Calculated properties

BaMgRu2O8 (I-4)
functional: MACE-MPA-0 (machine-learned potential)
remark: doubtful: the cell and its end members may not have kept one structure
enthalpy of mixing ΔH_mix from the I41/a end members BaRuO4 and MgRuO4: 87.79 meV per atom